Computed values

Compound  Case  Theory  Remark  Result
GaMe3 adsorbed on Si(100)-(2×1), with one Cl on each dimer atom  coverage 0.85 per nm², reacted: split into GaC2H6Cl (with Cl from the surface, unbound) and CH3 (on Si), 1 Ga-C bond opened  rev-vdW-DF2//r²SCAN+rVV10  not checked against measurements; other products may be lower  reactive adsorption energy from the gas (negative if exothermic) -1.10 eV
Hf0.5Zr0.5O2 in the polar orthorhombic Pca2_1 phase  (111) layer biaxially strained by +3%, one Hf16Zr16O64 quasirandom cell, no configurational averaging  DFT (LDA)  not checked against measurements  lattice constant a 5.266 Å; lattice constant b 5.061 Å; lattice constant c 5.061 Å
Si0.5Ge0.5(100)-(2×1), with one H on each dimer atom  etch step (*Ge)2Ge(OH)2 + H2O(g) → (*Ge)Ge(OH)3 + *GeH (H2O breaking the Ge-Ge back bond; once the site has reacted with 1 H2O), 1.22 nm² surface cell  r²SCAN+rVV10  one random arrangement of the alloy  length of the new Ge-O bond in the product 1.79 Å; length of the new Ge-H bond in the product 1.53 Å
hydroxylated anatase TiO2(001) (4.7 terminal OH nm⁻²)  reaction O-H* + InMe3 → O-InMe2* + CH4 (first ligand exchange), 1.28 nm² surface cell  HSE06-D3(BJ)//r²SCAN+rVV10  not checked against measurements  adsorption energy before reaction (negative if bound) -1.06 eV; reaction energy (from the separated reactants to the separated products, at the best site found) -2.34 eV
hydroxylated α-Al2O3(0001) surface with 15.3 bridging OH groups per nm²  band of the O-H stretch of OH bonded to two Al (the lower in wavenumber of 2 such; 2 modes per cell) at the reacting site before the step O-H* + HfCl4 → O-HfCl3* + HCl, cell area 1.4 nm²  r²SCAN+rVV10  such values missed their lab check in r2SCAN+rVV10  harmonic wavenumber (intensity-weighted mean) 3806 cm-1; anharmonic wavenumber (Morse estimate) 3619 cm-1; harmonic wavenumber with D in place of H 2769 cm-1
the reaction CF3* → CF2* + F* on Ir(111)  -  r²SCAN+rVV10//rev-vdW-DF2  the same calculation in rev-vdW-DF2 missed its lab check  activation barrier from the adsorbed reactant 0.29 eV
Ti in place of one Mo atom 5.0 Å below the Si-terminated tetragonal MoSi2(112) surface  -  BEEF-vdW on rescaled rev-vdW-DF2 geometries  the same calculation in rev-vdW-DF2 missed its lab check on pure metals  substitution energy (Ti taken from solid Ti, Mo returned to solid Mo) 0.46 eV
clean (100)-oriented TiN surface  N atom (bonded to 2 H, and to Ti of the surface) of intact adsorbed NH2, surface coverage 0.86 nm⁻²  PBEsol ΔSCF on r²SCAN+rVV10 geometries  not checked against measurements; the hole is probably overscreened in this small cell  core-level N 1s binding-energy shift (relative to N bonded to 3 H in gaseous NH3, after adding the adsorbate-free surface's work function) -4.97 eV
low-cristobalite SiO2(101) with single (non-geminal) silanols at an areal density of 4.9 nm⁻²  ordered monolayer of the silanetriol C6H8O3Si (O-H* + R-Si(OH)3 → O-Si(OH)2R* + H2O, R = phenyl), areal density 2.45 nm⁻², 1-molecule supercell  BEEF-vdW on rev-vdW-DF2 geometries  not checked against measurements; the silanes aren't cross-linked  reaction energy per molecule (from the uncoated surface and the gas, negative if favourable) -0.86 eV
the aqueous equilibrium [Cu(C2O4)(H2O)]⁻ ⇌ [Cu(C2O4)(OH)]²⁻ + H⁺  ligand, in any protonation state: oxalate  DLPNO-CCSD(T)/CBS//B3LYP-D4 plus ωB97M-V/SMD solvation with no outer waters and a literature proton hydration energy  the same calculation in ωB97M-V/SMD missed its lab check; the method's mean absolute error on like measurements is 4.4 log units  pKa at 25 °C 10.4
bare Ru(0001) versus 4H-SiC(0001), with one OH on each top Si atom  initial uptake of bis(ethylcyclopentadienyl)ruthenium with no inhibitor, precursor at 10 Pa  transition-state theory on rev-vdW-DF2//r²SCAN+rVV10 (no better than guessing on published processes)  this method missed its lab check on sticking probabilities; first steps on ideal surfaces, not a film's selectivity; this approach missed its lab check on selectivity; uptake on Ru(0001) may be too high; uptake on hydroxylated SiC may be too high  log10 of the uptake rate on Ru(0001) over that on hydroxylated SiC (150 °C) 32.0; log10 of the uptake rate on Ru(0001) over that on hydroxylated SiC (250 °C) 27.0; log10 of the uptake rate on Ru(0001) over that on hydroxylated SiC (350 °C) 23.7
the gas-phase reaction SnH3Br → SnH2 + HBr  -  ωB97M(2)//PBE0-D3(BJ)  not checked against measurements  activation enthalpy at 298 K (one step) 201.9 kJ/mol